When TaHgF6 (P-1) is calculated with r2SCAN, the r2SCAN high-frequency relative permittivity is 2.40. We ran r2SCAN on AlLiGeSe4 (I-4) and found that its r2SCAN high-frequency relative permittivity is 5.44. We ran r2SCAN on scandium arsenate (I4_1/a) and found that its r2SCAN high-frequency relative permittivity is 4.24. We ran r2SCAN on BeZnBPN4 (I-4) and found that its r2SCAN high-frequency relative permittivity is 4.81.